| Formula | Symmetry | Case | measured | Theory | Remark | Result |
|---|---|---|---|---|---|---|
| tetragonal GeZrO4 | No. 115 | - | - | GGA-PBE | doubtful | hole eff. mass (directional harmonic avg.) 1.557 m₀ |
| monoclinic YIn2AlN4 | No. 6 | - | - | GGA-PBE | - | hole eff. mass (directional harmonic avg.) 1.540 m₀ |
| monoclinic Rb2PbGeO4 | No. 5 | - | - | GGA-PBEsol | doubtful | hole eff. mass (directional harmonic avg.) 3.292 m₀ |
| trigonal Ga2PAs | No. 156 | - | - | LDA | - | hole eff. mass (directional harmonic avg.) 0.175 m₀ |
| tetragonal PbCl2 | No. 136 | - | - | r²SCAN | - | hole eff. mass (directional harmonic avg.) 1.208 m₀ |
| rhombohedral GeSi6 | No. 160 | - | - | GGA-PBEsol | - | hole eff. mass (directional harmonic avg.) 0.209 m₀ |
| trigonal TiSn4S9Se | No. 156 | - | - | r²SCAN | - | hole eff. mass (directional harmonic avg.) 0.214 m₀ |
| Al2Te3 | R3 | +1.5% shear strain between [1-100] and [0001] | - | LDA | - | hole eff. mass (directional harmonic avg.) 0.424 m₀; elastic strain energy 0.287 meV/atom; shear stress τ 0.202 GPa |
| tetragonal ScNbO4 | No. 115 | - | - | r²SCAN | - | hole eff. mass (directional harmonic avg.) 1.299 m₀ |
| monoclinic WMoSe4 | No. 12 | ε_[010] = -1.5%, uniaxial | - | PBE+D3(BJ) | - | hole eff. mass (directional harmonic avg.) 0.929 m₀; elastic strain energy 2.746 meV/atom; uniaxial normal stress (compression negative) -2.937 GPa |
| monoclinic SnSi3O8 | No. 5 | pressurized to 3 GPa | - | LDA | - | hole eff. mass (directional harmonic avg.) 2.110 m₀ |
| 24R-SiC | - | - | SiC (4H, P63mc): hole mass = 1 m_e (density-of-states) | mBJ | - | hole eff. mass (directional harmonic avg.) 0.619 m₀ |